DFT results

| Formula | Symmetry | Case | Functional | Remark | Result |
|---|---|---|---|---|---|
| 1T-titanium ditelluride | - | +1.5% shear deformation between [1-100] and [11-20] | r2SCAN+D3(BJ) | - | N(E) within ~0.2 eV of EF 0.426 states/eV per atom; average band velocity magnitude at EF 4.000 10⁵ m/s; E_strain 0.568 meV per atom; shear stress component 0.462 GPa |
| V4WRu | Cmmm | - | BEEF-vdW | - | N(E) within ~0.2 eV of EF 0.536 states/eV per atom |
| MgCu5 | P-62m | - | HSE | - | N(E) within ~0.2 eV of EF 0.246 states/eV per atom |
| Zr2VTiSi4 | Pm | - | HISS+SOC | - | N(E) within ~0.2 eV of EF 0.279 states/eV per atom |
| Pt3Al | P-6m2 | at the lattice parameters of Au3Al | HISS | - | N(E) within ~0.2 eV of EF 0.365 states/eV per atom |
| InPtAl5 | P4/mmm | - | r²SCAN | - | N(E) within ~0.2 eV of EF 0.370 states/eV per atom |
| Ti2NiAg | P4/mmm | - | WC | - | N(E) within ~0.2 eV of EF 1.242 states/eV per atom; average band velocity magnitude at EF 2.802 10⁵ m/s |
| TaSi | Pnma | under uniaxial strain of -0.5% in the [001] direction | GGA-PBEsol | - | N(E) within ~0.2 eV of EF 0.529 states/eV per atom; E_strain 0.424 meV per atom; axial stress under uniaxial loading (tensile positive) -1.758 GPa |
| V5W4 | P-3m1 | - | HSE | - | N(E) within ~0.2 eV of EF 0.771 states/eV per atom |
| VCo3Al2 | P4/mmm | - | HSE | - | N(E) within ~0.2 eV of EF 0.269 states/eV per atom; spin polarization near the Fermi level 34.54 %; maximum site-projected spin moment 1.524 μB |
| Ca4La4IrRu | I4/mmm | under biaxial strain of -0.5% in the (001) plane | r²SCAN | - | N(E) within ~0.2 eV of EF 0.823 states/eV per atom; E_strain 0.537 meV per atom; direction-averaged in-plane stress σip (positive for tension) -0.440 GPa |
| Ag4AuSn | C2 | -3.6% uniaxial deformation along [001], cell otherwise fixed | r²SCAN | - | N(E) within ~0.2 eV of EF 0.263 states/eV per atom; axial stress under uniaxial loading (tensile positive) -6.071 GPa |
| NbF4 | I4/mmm | -1% uniaxial strain along [100] | r2SCAN+rVV10+SOC | - | N(E) within ~0.2 eV of EF 0.474 states/eV per atom; E_strain 1.393 meV per atom; axial stress under uniaxial loading (tensile positive) -3.299 GPa |
| Y3RuAu2 | P4/mmm | - | optB88-vdW | - | N(E) within ~0.2 eV of EF 0.622 states/eV per atom |
| MoN | R3m | - | r²SCAN | - | N(E) within ~0.2 eV of EF 0.370 states/eV per atom; average band velocity magnitude at EF 6.633 10⁵ m/s; direction-averaged ωp 6.739 eV; Drude plasma frequency for light polarized in the basal plane 8.049 eV; Drude plasma frequency for light polarized along c 2.578 eV; mean ρ0 × λ over crystal directions 7.786 10⁻¹⁶ Ω m² |
| SrCuIn | C2/m | at the lattice parameters of SrAgIn | GGA-PBEsol | - | N(E) within ~0.2 eV of EF 0.540 states/eV per atom; direction-averaged ωp 3.328 eV; mean ρ0 × λ over crystal directions 24.37 10⁻¹⁶ Ω m² |
| La2NiCu | Amm2 | on the lattice of La2PdCu | HSE | - | N(E) within ~0.2 eV of EF 0.798 states/eV per atom; average band velocity magnitude at EF 3.421 10⁵ m/s |
| ordered Ti0.5Hf0.5 | P4/mmm | - | r2SCAN-L | - | N(E) within ~0.2 eV of EF 2.015 states/eV per atom; average band velocity magnitude at EF 2.950 10⁵ m/s |
| HfPd6Zn | P4/mmm | - | r2SCAN+SOC | - | N(E) within ~0.2 eV of EF 0.725 states/eV per atom |
| Ta3GaC | Cmcm | - | HSE03 | - | N(E) within ~0.2 eV of EF 0.297 states/eV per atom |
| Ba2SbZnN | P4/mmm | - | GGA-PBEsol | - | N(E) within ~0.2 eV of EF 0.543 states/eV per atom; Hill-averaged shear modulus GH 26.13 GPa; VRH Young's modulus 65.59 GPa; stiffness matrix element C11 92.52 GPa; stiffness matrix element C12 13.04 GPa; stiffness matrix element C13 23.20 GPa |
| PtPdAgAl | P4mm | - | r2SCAN+SOC | - | N(E) within ~0.2 eV of EF 0.253 states/eV per atom; average band velocity magnitude at EF 9.637 10⁵ m/s |
| Zn4OTe3 | P-43m | under biaxial strain of +3% in the (001) plane | GGA-PBEsol | doubtful | N(E) within ~0.2 eV of EF 0.224 states/eV per atom |
| CuBr3 | C2/m | - | DFT-LDA | - | N(E) within ~0.2 eV of EF 1.330 states/eV per atom |